## BaLaNaS3 (Cmcm, #63)
r2SCAN results
ΔH_f: -2.13 eV atom⁻¹